{"compound": "the reaction CH3CNCH* → CH3CNC* + H* on Ni-terminated δ-Ni2Si(100) (axes b < a < c)", "method": "optB88-vdW//rev-vdW-DF2", "remark": "not checked against measurements", "surface reaction energy ΔE, each adsorbate in its own cell [eV]": 0.36}
{"compound": "adsorbate-free Mo(110)", "system": "reaction Br* + H* → HBr (ligand's removal by adsorbed hydrogen; following HBr → Br* + H*), lateral cell area of 1.12 nm²", "method": "RPBE//r2SCAN+rVV10", "remark": "not checked against measurements", "reaction energy including product desorption [eV]": 2.42}
{"compound": "clean cobalt (0001) surface", "system": "reaction Ru(C6H6)(chd) → Ru(chd)* + C6H6* (Ru(C6H6)(chd) = (benzene)(1,3-cyclohexadiene)ruthenium), slab cell with a surface area of 0.84 nm²", "method": "rev-vdW-DF2//r2SCAN+rVV10", "remark": "not checked against measurements", "reaction energy from the separated reactants to the adsorbed products, with the surface annealed [eV]": -2.39}
{"compound": "SiO2 glass", "system": "reaction Si-O + H2O → Si-OH + H-O of one molecule with one Si-O bond, one bond chosen as representative, 1.63 Å long, coordination 4 O at the attacked Si and 2 Si at the leaving O, angle at that O 142°", "method": "PBE0-D3(BJ) on r2SCAN+rVV10 geometries", "remark": "the same calculation in r2SCAN+rVV10 missed its lab check on reaction energies; a learned potential made the glass", "reaction energy relative to the gas-phase molecule and the pristine glass (negative = exothermic) [eV]": 0.41}
{"compound": "C2H5* + O* → C2H4* + OH* on Ir(211)", "method": "r2SCAN+rVV10//rev-vdW-DF2", "remark": "not checked against measurements", "surface reaction energy ΔE, each adsorbate in its own cell [eV]": -0.45}
{"compound": "dissociation of adsorbed SiF3I into SiF3* and I* on Si-terminated t-MoSi2(112) (tetragonal)", "method": "rev-vdW-DF2", "remark": "not checked against measurements", "surface reaction energy ΔE, each adsorbate in its own cell [eV]": -1.41}
{"compound": "otherwise H-covered AlN(0001)", "system": "reaction GaCH3(g) + NH2* → NH(GaH(CH3))* (insertion in a surface bond) at a surface Al atom, H on three top atoms in four, a neighbouring Al bears H, 1.00 nm² cell", "method": "RPBE//r2SCAN+rVV10", "remark": "not checked against measurements; the surface rearranged as it relaxed", "energy of reaction, from isolated reactants to product [eV]": -1.32}
{"compound": "amorphous Ta2O5 with 4.7 OH per nm²", "system": "reaction Ru(tmm)(CO)3 → Ru(tmm)(CO)2* + CO (Ru(tmm)(CO)3 = tricarbonyl(trimethylenemethane)ruthenium) at a full inhibitor layer of acetylacetone (enol) (bound by Hacac + OH* → C5H7O2* + H2O; 3.1 per nm²), less one molecule per cell,, 1.27 nm² cell", "method": "ωB97M-V//r2SCAN+rVV10", "remark": "not checked against measurements; one patch of a glass that a learned potential made; the slab has a lower form", "reaction energy with the products still adsorbed, referenced to the separated reactants [eV]": 0.19, "ΔE_rxn (separated reactants → separated products) [eV]": 0.35}
{"compound": "β-Si3N4(0001) surface terminated with 6.0 OH nm⁻² and 6.0 NH nm⁻²", "system": "reaction O-H* + HfCpCl3 → O-Hf(C5H5)Cl2* + HCl (HfCpCl3 = trichloro(cyclopentadienyl)hafnium), slab cell with a surface area of 1.50 nm²", "method": "ωB97M-V//r2SCAN+rVV10", "remark": "not checked against measurements; the slab has a lower form", "ΔE_rxn (separated reactants → separated products) [eV]": -0.39}
{"compound": "reaction AlH2(Cp)* → AlH2* + (Cp)* on Al/Sc-terminated Al3Sc(111)", "method": "optB88-vdW//rev-vdW-DF2", "remark": "this method puts whole depositions too far uphill", "surface reaction energy ΔE, each adsorbate in its own cell [eV]": -0.92}
{"compound": "reaction CoCp(CO)* → Co(Cp)* + CO* on Si-terminated CoSi2(111)", "method": "optB88-vdW//rev-vdW-DF2", "remark": "this method puts whole depositions too far uphill", "surface reaction energy ΔE, each adsorbate in its own cell [eV]": -0.86}
{"compound": "bare Ru(0001)", "system": "reaction [C2H3O2]* + HfI4 → I* + [C2H3O2]HfI3* at a full inhibitor layer of acetic acid (bound by AcOH → C2H3O2* + ½ H2; 7.6 per nm²), less one molecule per cell,, 1.57 nm² cell", "method": "r2SCAN+rVV10", "remark": "not checked against measurements", "reaction energy with the products still adsorbed, referenced to the separated reactants [eV]": -2.03}